compound; system; functional; remark; log10 of the equilibrium fractional coverage by the intact molecule at 250 °C, ignoring reactions
a-SiO₂ with an OH site density of 4.1 sites/nm²; "methoxo(methyl)bis(methylcyclopentadienyl)hafnium adsorbed on a full inhibitor layer of bis(dimethylamino)dimethylsilane (bound by SiMe2(NMe2)2 + H* → SiC4H12N* + C2H7N; 2.1 per nm²), less one molecule per cell,, 1.45 nm² slab cell, gas phase at 10 Pa"; transition-state theory on r²SCAN+rVV10; "not checked against measurements; one patch of a glass that a learned potential made; the reference layer relaxed to a lower form; the slab has a lower form; with estimated vibrations"; -6.8
bare Mo(110); "bis(acetylacetonato)dioxomolybdenum adsorbed on a full inhibitor layer of butanethiol (bound by BuSH → C4H9S* + ½ H2; 5.9 per nm²), less one molecule per cell,, 1.54 nm² cell, gas at 10 Pa"; transition-state theory on rev-vdW-DF2//r²SCAN+rVV10; "not checked against measurements; with estimated vibrations"; -9.1
clean Ru(0001); "tetrakis(ethylmethylamido)hafnium adsorbed on a full inhibitor layer of bis(dimethylamino)dimethylsilane (bound by SiMe2(NMe2)2 → SiC6H17N2* + ½ H2; 1.9 per nm²), 1.57 nm² slab cell, gas phase at 10 Pa"; transition-state theory on optB88-vdW//r²SCAN+rVV10; "not checked against measurements; with estimated vibrations"; -7.3
NH₂/NH-terminated amorphous Si₃N₄ (4.3 NH₂/nm², 4.3 NH/nm²); "tetrakis(dimethylamido)hafnium adsorbed on a full inhibitor layer of acetic acid (bound by AcOH + NH2* → C2H3O2* + NH3; 4.3 per nm²), less one molecule per cell,, 1.16 nm² slab cell, gas phase at 10 Pa"; transition-state theory on optB88-vdW//r²SCAN+rVV10; "not checked against measurements; one patch of a glass that a learned potential made; the slab has a lower form; with estimated vibrations"; -5.7
bare W(110); "isopropoxodimethylaluminium adsorbed on a full inhibitor layer of butanethiol (bound by BuSH → C4H9* + S* + ½ H2; 2.7 per nm²), less one molecule per cell,, 1.48 nm² cell, gas at 10 Pa"; transition-state theory on rev-vdW-DF2//r²SCAN+rVV10; "not checked against measurements; with estimated vibrations"; 0.0
amorphous Al2O3 with 7.2 F per nm²; aniline adsorbed, 1.11 nm² cell, gas at 10 Pa; transition-state theory on HSE06-D3(BJ)//r²SCAN+rVV10; "not checked against measurements; includes a rearrangement of the surface; one patch of a glass that a learned potential made; the slab has a lower form"; 0.0
amorphous HfO2 with 6.7 OH per nm²; "HfCl4 adsorbed on a full inhibitor layer of butanethiol (bound by BuSH + OH* → C4H9S* + H2O; 3.3 per nm²), 1.19 nm² cell, gas at 10 Pa"; transition-state theory on HSE06-D3(BJ)//r²SCAN+rVV10; "not checked against measurements; one patch of a glass that a learned potential made; with estimated vibrations"; 0.0
hydroxylated monoclinic ZrO₂(1̄11) with 4.5 bridging OH nm⁻²; "tetrakis(dimethylamido)zirconium adsorbed on a full inhibitor layer of acetic acid (bound by AcOH + OH* → C2H3O2* + H2O; 4.5 per nm²), less one molecule per cell,, 1.33 nm² slab cell, gas phase at 10 Pa"; transition-state theory on rev-vdW-DF2//r²SCAN+rVV10; "not checked against measurements; with estimated vibrations"; -10.6
pristine TiN(100); "(benzene)(1,3-cyclohexadiene)ruthenium adsorbed on a full inhibitor layer of acetylacetone (enol) (bound by Hacac → C5H7O2* + ½ H2; 3.4 per nm²), less one molecule per cell,, 1.78 nm² slab cell, gas phase at 10 Pa"; transition-state theory on optB88-vdW//r²SCAN+rVV10; "not checked against measurements; its electronic state is in doubt; with estimated vibrations"; -7.6